When vanadium-site Zn in VYO$_4$ in I4$_1$/amd, #141 (1-in-8 replacement) is calculated with DFT-LDA, the total magnetic moment per cell is 3 μB and the maximum local spin moment is 0.632 μB.
When the neutral C vacancy (next to 1 Al, 3 Nb and 2 Ti) in Nb$_2$AlTiC$_4$ in P$\bar{1}$, #2 (pure-element reservoirs, 32-atom supercell) is calculated with r2SCAN meta-GGA, the E$_f$ is 0.5 eV.
We ran MACE-MPA-0 (machine-learned potential) on HgBe$_3$Te$_3$S in R3m, #160 and found that its Hill shear modulus is 31.51 GPa, its Hill-averaged Young's modulus is 80.46 GPa, its highest Γ-point phonon frequency of the simulation cell is 479.3 cm-1, its mixing enthalpy with respect to P$\bar{4}$3m Be$_3$HgTe$_4$ and P$\bar{4}$3m Be$_3$HgS$_4$ is 38.16 meV atom⁻¹, its polycrystalline Poisson's ratio ν (Hill average) is 0.277 and its v$_L$ (polycrystal) is 4.249 km/s.
When a HgCu$_2$SiS$_3$Se(010) slab in Cm, #8 (d$_{slab}$ = 15.5 Å) is calculated with DFT (PBEsol), the E$_{vac}$ − E$_{VBM}$ is 5.5 eV.
We ran r2SCAN meta-GGA on Ta-site Ti in NbTa$_2$N$_3$ in P6$_3$/mmc, #194 (1-in-16 replacement) and found that its cell parameter a is 2.912 Å, its c-axis length is 17.55 Å, its average of the 6 shortest interatomic distances from the doping site is 2.195 Å and its relative change in volume per atom is -0.347 %.
We ran MACE-MPA-0 (machine-learned potential) on ordered Ti$_{0.75}$Zr$_{0.25}$O$_2$ in I$\bar{4}$2m, #121 and found that its cell volume per atom is 11 Å³/atom.
When a Rh$_2$Sr(10$\bar{1}$0) slab in P6$_3$/mmc, #194 (d$_{slab}$ = 9.3 Å) is calculated with r2SCAN+SOC, the electron work function is 2.5 eV.
We ran HSE06 hybrid DFT on the (100) surface of In3GaAlSb5 in Imm2 (9.0 Å film) and found that its nearest-neighbor distance averaged over all atoms is 2.729 Å, its slab thickness between the outermost nuclei is 7.469 Å and its minimum nearest-neighbour distance is 2.645 Å.
When a Ga$_3$NbTi$_4$(101) slab in I4/mcm, #140 (d$_{slab}$ = 9.0 Å) is calculated with HSE06 hybrid DFT, the density of states within about 0.2 eV of the Fermi energy is 0.484 states/eV per atom, the degree of spin polarisation around E$_F$ is -1.53 % and the maximum local spin moment is 1.350 μB.
When the (10-10) surface of TaCrN in P31m (8.7 Å film) is calculated with r2SCAN meta-GGA (remark: doubtful), the surface energy σ is 2.1 J/m^2.
We ran PET-MAD-S 1.6 (machine-learned potential) on a neutral Al-on-Sb antisite defect (8-fold site) in AlNb$_2$Sb$_3$ in P$\bar{4}$m2, #115 (pure-element reservoirs, 24-atom supercell) and found that its E$_f$ is -0.1 eV.
We ran DFT (PBEsol) on a cotunnite-type MnF$_2$(001) slab (d$_{slab}$ = 13.7 Å) (remark: not the ground state) and found that its net spin moment is 1.7 Bohr magnetons per atom.
We ran r2SCAN+D3(BJ) on S-site Cl (site 1 of 3) in SnHfS$_3$Te in P3m1, #156 (1-in-12 replacement) and found that its energy of substitution is 0.3 eV.
When Pt$_5$YMg$_4$ in P4/mmm, #123 is calculated with r2SCAN meta-GGA, the density of states within about 0.2 eV of the Fermi energy is 0.235 states/eV per atom.
When the (11-20) surface of Mg2PbS3 in P-3m1 (3.8 Å film) is calculated with HLE17, the theoretical energy band gap is 3.2 eV.
When MoW$_2$Si$_5$C$_8$ in R3m, #160 is calculated with HSE06 hybrid DFT (remark: doubtful: it includes the strain energy of another functional's geometry), the formation enthalpy is 0.2 eV per atom.
When a slab model of the (001) surface of Pt$_2$Fe$_3$ (≈9-Å-thick layer, film plane {100} in the underlying cubic frame) is calculated with PBEsol+DMFT, the long-time d-shell moment in the paramagnet (maximum over sites) is 2.844 μB and the largest unscreened (instantaneous) d-shell local moment is 2.958 μB.
When Sb substituting for S in Ag2Al2STe3 in C2 (1 in 6) is calculated with DFT (PBEsol), the energy of substitution is 2.2 eV.
When Li4BaBi2 in R-3m is calculated with DFT (PBEsol), the elastic stiffness constant C$_{13}$ is 9.15 GPa, the elastic stiffness constant C$_{33}$ is 59.97 GPa, the elastic stiffness constant C$_{44}$ is 16.07 GPa, the polycrystalline Poisson's ratio ν (Hill average) is 0.192, the v$_L$ (polycrystal) is 3.221 km/s and the transverse wave speed c$_T$ in a polycrystalline solid is 1.990 km/s.
When a PbO$_2$(001) slab in C2/m, #12 (d$_{slab}$ = 8.4 Å) is calculated with TM, the electron affinity χ is 7.1 eV.
We ran DFT (PBEsol) on Te-site Bi in a sheet of Te$_2$SeO$_7$ (1-in-8 replacement) and found that its energy of substitution is 0.7 eV.
When VP$_2$S$_6$ in R3, #146 is calculated with sX-LDA, the theoretical energy band gap is 0.0 eV.
When Y substituting for Zr in ZrVB4 in P6/mmm (1 in 4) is calculated with DFT (PBEsol), the reflectance at 589 nm is 50.83 %, the n at 589 nm is 2.906, the imaginary part of the refractive index at 589 nm is 2.895, the n at 193 nm is 2.305 and the imaginary part of the refractive index at 193 nm is 1.758.
We ran DFT (PBEsol) on Ca-site Fe in NbCaO$_3$ in R3c, #161 (1-in-6 replacement) and found that its density of states within about 0.4 eV of the Fermi energy is 0.357 states/eV per atom, its degree of spin polarisation around E$_F$ is -10.80 % and its maximum local spin moment is 2.848 μB.